triclinic Li₂CaMgBrCl₅ [P1, triclinic] by GGA-PBEsol => transverse speed of sound in a polycrystal 2.447 km/s, elastic Debye temperature 291.1 K
orthorhombic Na₂LiZr₃Rh₃Sn₃ [Imm2, orthorhombic] by GGA-PBEsol => transverse speed of sound in a polycrystal 2.835 km/s, elastic Debye temperature 363.9 K
Cs3RbAu2P2 [Pm] by GGA-PBEsol => transverse speed of sound in a polycrystal 1.076 km/s, elastic Debye temperature 112.6 K
orthorhombic Ta₂Co₃Ru₃ [Fmmm, orthorhombic] by SevenNet-0 (machine-learned potential) => transverse speed of sound in a polycrystal 2.030 km/s, elastic Debye temperature 286.5 K
tetragonal MoCoNi₂Al₂ [I4/mmm, tetragonal] by SevenNet-l3i5 (machine-learned potential) => transverse speed of sound in a polycrystal 2.991 km/s, elastic Debye temperature 430.9 K
tetragonal Ti₅Cu₃ [P4̄m2, tetragonal] by GGA-PBEsol => transverse speed of sound in a polycrystal 3.099 km/s, elastic Debye temperature 425.0 K
RbMgAsBrCl5 [P1] by PET-OMat-S (machine-learned potential) => transverse speed of sound in a polycrystal 1.600 km/s, elastic Debye temperature 168.2 K
CaMgTe2 [P4/mmm] by GGA-PBEsol => transverse speed of sound in a polycrystal 2.428 km/s, elastic Debye temperature 261.8 K
orthorhombic GaAl₂Sb₃ [C222, orthorhombic] by GGA-PBEsol => transverse speed of sound in a polycrystal 2.520 km/s, elastic Debye temperature 271.2 K
orthorhombic ReTiB₂ [Amm2, orthorhombic] by GGA-PBEsol => transverse speed of sound in a polycrystal 4.424 km/s, elastic Debye temperature 681.1 K
triclinic Sb₂Te₂SeS [P1̄, triclinic] by DFT-LDA => transverse speed of sound in a polycrystal 1.483 km/s, elastic Debye temperature 163.1 K
triclinic SrAu₂SiS₃Se [P1, triclinic] by HSE => transverse speed of sound in a polycrystal 1.255 km/s, elastic Debye temperature 141.8 K
rhombohedral BiSbIn₂O₆ [R3, rhombohedral] by r²SCAN => transverse speed of sound in a polycrystal 2.020 km/s, elastic Debye temperature 270.2 K
orthorhombic Mg₄ZnS₂Te₃ [Imm2, orthorhombic] by GGA-PBEsol => transverse speed of sound in a polycrystal 2.067 km/s, elastic Debye temperature 228.9 K
tetragonal La₂Lu₄CuAg [I4mm, tetragonal] by HSE => transverse speed of sound in a polycrystal 1.610 km/s, elastic Debye temperature 174.9 K
tetragonal VPd₆In [P4/mmm, tetragonal] by GGA-PBEsol => transverse speed of sound in a polycrystal 2.686 km/s, elastic Debye temperature 364.4 K
monoclinic MgGeO₃ [C2/m, monoclinic] by GGA-PBEsol => transverse speed of sound in a polycrystal 3.973 km/s, elastic Debye temperature 593.1 K; vs experimental value: MgGeO3 (ilmenite structure, R-3): transverse speed of sound 4.21 km/s (polycrystal)
CsCaBrCl2 [P4/mbm] by GGA-PBEsol => transverse speed of sound in a polycrystal 1.956 km/s, elastic Debye temperature 204.1 K
orthorhombic NiYSe [Amm2, orthorhombic] by GGA-PBEsol => transverse speed of sound in a polycrystal 2.959 km/s, elastic Debye temperature 377.5 K
hexagonal Mg₄TeSe₃ [P6₃mc, hexagonal] by GGA-PBEsol => transverse speed of sound in a polycrystal 1.972 km/s, elastic Debye temperature 218.2 K
CrB [Cmcm] by GGA-PBEsol => transverse speed of sound in a polycrystal 6.052 km/s, elastic Debye temperature 989.7 K
monoclinic PbTi₄O₉ [C2, monoclinic] by GGA-PBEsol => transverse speed of sound in a polycrystal 1.958 km/s, elastic Debye temperature 277.0 K
hexagonal Eu₂PdCuP₂ [P6̄m2, hexagonal] by r²SCAN => transverse speed of sound in a polycrystal 2.553 km/s, elastic Debye temperature 310.7 K
monoclinic Cs₂Cd₂SPo₂ [C2/m, monoclinic] by GGA-PBEsol => transverse speed of sound in a polycrystal 1.179 km/s, elastic Debye temperature 116.3 K
monoclinic BaSr₃Pd₄Ag₂ [C2, monoclinic] by PET-OMAD-S (machine-learned potential) => transverse speed of sound in a polycrystal 1.787 km/s, elastic Debye temperature 206.5 K
orthorhombic MgRuSn [Pmmm, orthorhombic] by DFT-LDA => transverse speed of sound in a polycrystal 2.894 km/s, elastic Debye temperature 354.5 K
monoclinic CaPb₄Se₂S₃ [C2/m, monoclinic] by GGA-PBEsol => transverse speed of sound in a polycrystal 2.086 km/s, elastic Debye temperature 232.6 K
orthorhombic Fr₂CuAgTiTe₄ [C222, orthorhombic] by PET-MAD-S 1.6+D3(BJ) (machine-learned potential) => transverse speed of sound in a polycrystal 1.517 km/s, elastic Debye temperature 153.8 K
ZnCd3Sb4P4 [P1] by MACE-MPA-0 (machine-learned potential) => transverse speed of sound in a polycrystal 1.514 km/s, elastic Debye temperature 169.0 K
triclinic Zn₃CdO₂SeS [P1, triclinic] by SevenNet-0 (machine-learned potential) => transverse speed of sound in a polycrystal 2.135 km/s, elastic Debye temperature 273.8 K
triclinic PbAg₂SiS₃Se [P1, triclinic] by GGA-PBEsol => transverse speed of sound in a polycrystal 1.541 km/s, elastic Debye temperature 183.8 K
B3N2P [Imm2] by AM05 => transverse speed of sound in a polycrystal 8.728 km/s, elastic Debye temperature 1449 K